Calculated properties

V6GaSi in Pm-3, As substituting for Si, 1 in 4 by PBE => largest atomic spin magnetic moment 0.140 Bohr magnetons
dimanganese arsenide (Mn₂As), (100)-oriented slab, thickness ≈ 7 Å by PBEsol => unit-cell parameter a 3.555 Å, lattice parameter b 6.249 Å, ⟨d_NN⟩ 2.414 Å, thickness d from the bottommost to the topmost atom 5.519 Å